Computed values

Compound & Space group & Method & Remark & Result \\
\hline
Ir$_{3}$VTi$_{4}$ & I4/mmm, No. 139 & OFR2 & doubtful: it includes the strain energy of another functional's geometry & enthalpy of formation -0.79 eV per atom \\
ordered Ge$_{0.875}$Si$_{0.125}$ & Cm, No. 8 & r2SCAN & - & lowest optical-branch frequency at the BZ center (negative for an imaginary mode) 66.55 1/cm \\
Pb$_{3}$Ge$_{2}$S$_{2}$Se$_{3}$ & R3m, No. 160 & PBEsol & - & enthalpy of formation -0.41 eV per atom \\
ScAcSeO$_{6}$ & P312, No. 149 & PBEsol & - & m$_{e}$* 0.56 m_0 \\